Calculated properties

When ZnRhSi2 [P4/nmm, tetragonal] is calculated with PET-OMAD-S (machine-learned potential) (remark: without LO-TO splitting), the ω_max(Γ) is 447 cm-1.
When Ag2ZnSiSSe3 [Cm, monoclinic] (Cm ordered phase, 67% dissimilar pairs) is calculated with r2SCANh, the computed energy gap is 1.55 eV.
We ran PET-MAD-S 1.6 (machine-learned potential) on Ta2Pt3 [Immm, orthorhombic] and found that its formation energy per atom is -0.72 eV per atom.
When Mo2VSi2 [P4/mbm, tetragonal] ((001)-plane biaxial strain: +2.4%, cell clamped out of plane) is calculated with PET-MAD-S 1.6 (machine-learned potential), the E(ε) − E(0) is 22.23 meV/atom and the half-trace of the in-plane stress tensor (compression negative) is 10.11 GPa.
When CsRbK2Cl4 [P2/m] is calculated with HSE06, the lattice constant a is 8.075 Å, the lattice parameter b is 4.656 Å, the lattice parameter c is 8.114 Å, the crystallographic density Dx is 2.529 g/cc, the mean NN distance is 3.244 Å and the interaxial angle β in the conventional cell is 109.3 deg.
When Ni12AlBi3 [P4/mmm, tetragonal] is calculated with SevenNet-0 (machine-learned potential), the bulk modulus K is 143 GPa.
When In2Si2O7 [P21/m, monoclinic] is calculated with r²SCAN, the effective mass of electrons is 0.35 m₀.
When Hg3Zn4Te7 [R3m] (R3m order with 43% unlike pairs) is calculated with Stillinger-Weber (force field), the polycrystalline shear modulus in the Voigt-Reuss-Hill approximation is 17.57 GPa, the E_Hill is 47.05 GPa, the elastic stiffness constant C11 is 79.09 GPa, the elastic stiffness constant C12 is 38.46 GPa, the elastic stiffness constant C13 is 33.22 GPa and the elastic stiffness constant C33 is 70.84 GPa.
When ScTaMoIr [F-43m] (on the lattice of TiTaMoIr) is calculated with SCAN, the density of states within about 0.2 eV of the Fermi energy is 0.902 states/eV per atom and the Fermi-surface average of vF is 3.539 10⁵ m/s.
We ran revTPSS on HfWSiGe [P21/m] (remark: doubtful: it includes the strain energy of another functional's geometry) and found that its formation energy per atom is -0.35 eV per atom.
When ZnGeO3 [R32] is calculated with HSEsol, the computed energy gap is 3.83 eV.
We ran HSE06 on MgAg2SnTe4 [Fmm2, orthorhombic] and found that its cell volume per atom is 33.7 Å³ per atom.
We ran PET-OMat-S (machine-learned potential) on Pd9NiIn2 [P4/mmm, tetragonal] and found that its frequency of the lowest Γ-point optical mode (negative values denote imaginary frequencies) is 63.34 cm-1.
When tetragonal LaVO4 [I41/amd, tetragonal] (-2% strain applied along the [100] axis) is calculated with HSE06+BSE (remark: doubtful), the Eb^exc of the direct-exciton ground state is 1.030 eV, the excitation energy of the lowest-lying bright excitonic state is 3.971 eV and the index of refraction at 589 nm (excitons included) is 2.120.
When cubic ZnO2 is calculated with PET-OMAD-S (machine-learned potential), the cell volume per atom is 9.6 Å³ per atom.
When Ni2Cu4Al9 [P-3m1, trigonal] (pressure: 10 GPa) is calculated with HSE06, the computed energy gap is 0.00 eV.
When Rh3Cu2Ag2 [Cmcm, orthorhombic] is calculated with PET-OMat-S (machine-learned potential), the cell volume per atom is 14.6 Å³ per atom.
When As2S2Te [R3m, rhombohedral] is calculated with rev-vdW-DF2, the cell volume per atom is 22.7 Å³ per atom.
When Hf5Ge3 [P63/mcm, hexagonal] is calculated with MVS, the density of states within about 0.4 eV of the Fermi energy is 0.436 states/eV per atom.
We ran r²SCAN on B3Sb2As [P3m1, trigonal] and found that its hole effective mass mh* harmonically averaged over directions is 0.204 m₀.
When Ru6Al5Sn [Cmmm, orthorhombic] is calculated with r²SCAN, the lattice constant a is 4.275 Å, the lattice parameter b is 12.82 Å, the lattice parameter c is 6.048 Å, the crystallographic density Dx is 8.615 g/cc and the mean NN distance is 2.584 Å.
We ran r²SCAN on Pb5SnTe6 [C2/m, monoclinic] and found that its cell volume per atom is 34.5 Å³ per atom.
When LaAgO [P4/nmm, tetragonal] is calculated with r²SCAN, the formation energy per atom is -2.17 eV per atom.
When CaCu5AlGa [Cmcm, orthorhombic] is calculated with r²SCAN, the density of states within about 0.4 eV of the Fermi energy is 0.299 states/eV per atom.
When BaZnMnO4 [Fmm2, orthorhombic] is calculated with PBEsol (remark: doubtful: it relaxed to a cell whose proportions differ from the given one's by over 8%), the formation energy per atom is -1.77 eV per atom.
We ran r2SCAN+D3(BJ) on dry ice (CO2) (pressure: 1.5 GPa) and found that its effective mass of electrons is 0.72 m₀.
When PtCu [C2, monoclinic] is calculated with PBEsol, the cell volume per atom is 13.4 Å³ per atom.
When Zn5Hg2Se7 [R3m, rhombohedral] is calculated with Stillinger-Weber (force field), the elastic stiffness constant C44 is 20.21 GPa, the Voigt-Reuss-Hill Poisson ratio ν_VRH is 0.322, the polycrystalline longitudinal sound velocity is 3.881 km s⁻¹, the shear sound speed (polycrystalline) is 1.990 km s⁻¹ and the elastic Debye temperature θD is 229.4 K.
We ran HSE06 on Ti2GaN [P63/mmc] (+0.8% uniaxial strain along [1-100]) and found that its density of states within about 0.2 eV of the Fermi energy is 0.321 states/eV per atom, its E(ε) − E(0) is 0.709 meV/atom and its stress along the uniaxial loading direction (positive for tension) is 2.110 GPa.
When TaTi2O6 [P-31c, trigonal] is calculated with HSE06, the net magnetization is 0.11 Bohr magnetons per atom.
When TiInF6 [R-3, rhombohedral] is calculated with PBEsol+SOC, the net magnetization is 0.12 Bohr magnetons per atom.
When V6CoSi7 [P4/mmm, tetragonal] is calculated with PET-OMat-S (machine-learned potential) (remark: without LO-TO splitting), the ω_max(Γ) is 382 cm-1.